First-principles data

With PET-OMat-S (machine-learned potential), we obtain for a (001)-oriented NiFe2 surface (Cmcm, no. 63) (d_slab = 6.8 Å) an E_surf of 2.41 J/m².
Calculations on a (101)-oriented Al3CoRu2 surface (P4/mmm, no. 123) (d_slab = 13.9 Å) with DFT-LDA (remark: doubtful: it includes the strain energy of another functional's geometry) yield an E_surf of 2.91 J/m².
With HSE06 hybrid DFT, we obtain for the (10-10) surface of ScCu3Ga2 (P63/mmc) (10.7 Å film) (remark: doubtful: it includes the strain energy of another functional's geometry) an E_surf of 1.47 J/m².
Calculations on the (11-20) surface of La2CoRhO6 (R-3) (11.2 Å film) with PET-OMat-S (machine-learned potential) yield an E_surf of 0.95 J/m².
Calculations on the (100) surface of CoAlGe (P4/nmm) (5.8 Å film) with DFT (PBEsol) yield an E_surf of 1.63 J/m².
Calculations on a (110)-oriented MoWNbTa surface (F-43m, no. 216) (d_slab = 6.8 Å) with rMS-RPBEl (remark: doubtful: it includes the strain energy of another functional's geometry) yield an E_surf of 2.96 J/m².
With DFT-LDA, we obtain for the (001) surface of NiAl12 (Im-3) (3.7 Å film) (remark: doubtful: it includes the strain energy of another functional's geometry) an E_surf of 1.15 J/m².
Calculations on a (010)-oriented Cu2NiTi surface (P21/m, no. 11) (d_slab = 3.8 Å) with DFT (PBEsol) yield an E_surf of 1.98 J/m².
Calculations on a (11-20)-oriented PtLa2Se surface (P63/mmc, no. 194) (d_slab = 10.3 Å) with DFT (PBEsol) yield an E_surf of 0.99 J/m².
Calculations on the (100) surface of Pd7CuP2 (I4/mmm) (7.8 Å film) with r2SCAN+SOC (remark: doubtful: it includes the strain energy of another functional's geometry) yield an E_surf of 1.31 J/m².
Calculations on a (001)-oriented InCaSrN surface (Cmcm, no. 63) (d_slab = 14.8 Å) with r2SCAN meta-GGA yield an E_surf of 0.66 J/m².
Calculations on a (110)-oriented ZnCuTi4 surface (P4/mmm, no. 123) (d_slab = 10.3 Å) with DFT (PBEsol) yield an E_surf of 2.13 J/m².
Calculations on a (101)-oriented AlAg4La5 surface (P4/mmm, no. 123) (d_slab = 11.0 Å) with r2SCAN meta-GGA yield an E_surf of 1.04 J/m².
With DFT (PBEsol), we obtain for a (11-20)-oriented RhNaS2 surface (P-3m1, no. 164) (d_slab = 9.0 Å) an E_surf of 1.11 J/m².
With DFT (PBEsol), we obtain for a (110)-oriented PdCoLaP2 surface (P4/nmm, no. 129) (d_slab = 8.2 Å) an E_surf of 1.44 J/m².
Calculations on a (110)-oriented RhSc4Mg3 surface (P4/mmm, no. 123) (d_slab = 11.5 Å) with HSE06 hybrid DFT (remark: doubtful: it includes the strain energy of another functional's geometry) yield an E_surf of 1.16 J/m².
Calculations on a (010)-oriented HgCd2Mg2S5 surface (Cm, no. 8) (d_slab = 6.1 Å) with HSE06 hybrid DFT yield an E_surf of 0.47 J/m².
Calculations on a (11-20)-oriented Al2TaTi3C2 surface (P3m1, no. 156) (d_slab = 4.6 Å) with PET-OMat-S (machine-learned potential) yield an E_surf of 2.43 J/m².
With PET-OMat-S (machine-learned potential), we obtain for a (10-10)-oriented GaIn2As2Sb surface (P-3m1, no. 164) (d_slab = 6.8 Å) an E_surf of 0.30 J/m².
Calculations on a (110)-oriented CuCaAs surface (I41md, no. 109) (d_slab = 4.3 Å) with MACE-MPA-0 (machine-learned potential) yield an E_surf of 0.80 J/m².
Calculations on the (100) surface of ScZrSi (P4/nmm) (16.0 Å film) with WC (remark: doubtful: it includes the strain energy of another functional's geometry) yield an E_surf of 1.77 J/m².
Calculations on the (110) surface of Y4Au3Zn (P4/mmm) (12.6 Å film) with DFT (PBEsol) yield an E_surf of 1.14 J/m².
With rev-vdW-DF2, we obtain for a (110)-oriented Pt3La3P2 surface (Cmcm, no. 63) (d_slab = 7.8 Å) (remark: doubtful: it includes the strain energy of another functional's geometry) an E_surf of 1.51 J/m².
With EAM (force field), we obtain for a (0001)-oriented Pd2Pt7 surface (P-31m, no. 162) (d_slab = 13.5 Å) an E_surf of 2.42 J/m².